Formula & Space group & Theory & Result \\
\hline
SrMg4Ir2 & P4_2/mnm & r²SCAN & Sr 4d PDOS at EF (states/eV/Sr atom) 0.27; Ir 5d PDOS at EF (states/eV/Ir atom) 0.38 \\
CuPd3Se6 & R3 & r²SCAN & nearest-neighbour bond length d(Cu–Se) 2.48 angstrom; nearest-neighbour bond length d(Pd–Se) 2.53 angstrom \\
Pa3NpN7 & Cmcm & r²SCAN & Js 0.075 T \\
CoPdIrO6 & P-31c & HSE & calculated band gap Eg 0.8 eV \\
Zr6CoRh2 & Amm2 & r²SCAN & resistivity–mean free path product along the worst axis 39.6 ×10⁻¹⁶ Ω m² \\
Ni3Co2Te8 & C2/m & r²SCAN & 3d-projected electron count per Ni site in the occupied bands 8.8; occupied Ni 3d band centre relative to EF -2.43 eV; 3d-projected electron count per Co site in the occupied bands 8.0; occupied Co 3d band centre relative to EF -1.74 eV; 5s-projected electron count per Te site in the occupied bands 1.9; occupied Te 5s band centre relative to EF -11.77 eV \\
Ca3UO6 & P2_1/c & r²SCAN & ratio of bulk modulus to shear modulus 2.13; longitudinal sound velocity vL 5.85 km/s; sound velocity vT (shear mode) 3.14 km/s; Debye velocity 3.51 km/s; θ_Debye 432 K; κph,min 1.2 W/m·K \\
BaMn2Ti2O7 & Imm2 & r²SCAN+U & hull distance 47 meV/atom; density ρ 4.70 g cm⁻³ \\
RbCuAl(PO4)2 & P2_1/c & r²SCAN & relative change in magnetic moment per unit volumetric strain, (dM/M)/(dV/V) 0.07; bulk modulus 60.8 GPa \\
BaTe3 & Pmma & r²SCAN+rVV10 & N(EF) 0.13 per eV per atom \\
Tl2FeIrO6 & R-3 & HSE & calculated band gap Eg 0.1 eV \\
MnTaTe4 & P-3m1 & r²SCAN+rVV10 & average QTAIM charge of Mn 0.85 e; average QTAIM charge of Ta 1.33 e; average QTAIM charge of Te -0.55 e \\
BaYAgS3 & Cmcm & r²SCAN & first-order pressure coefficient of the electronic gap -23.6 meV/GPa; calculated dE_g/d ln V 1.29 eV; calculated rate of change of the minimum vertical gap with the natural logarithm of volume 0.31 eV; bulk modulus 54.4 GPa \\
C22H26O6S & Amm2 & r²SCAN+rVV10 shifted to the HSE06 gap & RI (long-wavelength limit) 1.74; ion-clamped dielectric constant 3.01; real part of the complex refractive index at 589 nm 1.79; birefringence in the long-wavelength limit 0.148; double refraction for 589 nm light 0.191; Abbe number (νd) 16 \\
Ti3Nb2Ga2 & R-3m & r²SCAN & 4p-projected electron count per Ga site in the occupied bands 2.6; occupied Ga 4p band centre relative to EF -2.46 eV \\
KHg(CN)2Cl·H2O & Pnma & r²SCAN+rVV10 & nearest-neighbour bond length d(O–H) 0.96 angstrom; nearest-neighbour bond length d(C–N) 1.16 angstrom; nearest-neighbour bond length d(Hg–C) 2.04 angstrom; nearest-neighbour bond length d(H–Cl) 2.19 angstrom; nearest-neighbour bond length d(K–O) 2.72 angstrom \\